{"compound": "Ge3 Mg1 O12 Zn5", "space_group": "No. 1", "method": "PBEsol+D3(BJ)", "remark": "doubtful: it includes the strain energy of another functional's geometry", "energy of mixing from Zn2GeO4 and Mg2GeO4 in the R-3 structure [meV/atom]": -1.560}